A neutral S-on-Se antisite ($\mathrm{S_{Se}}$) (site 2 of 3) in TaW$_3$S$_2$Se$_6$ (space group P-6m2) (48-atom cell, from the pure elements) was studied in HSE06+D3(BJ) (remark: doubtful: it includes the strain energy of another functional's geometry), where its E$_f$ equals -0.44 eV.
Ba$_2$MgAu (110) (space group P4/mmm) (11.4 Å film) was studied in DFT-HSE06, where its DOS within ~0.2 eV of E$_F$ equals 0.855 states/eV per atom.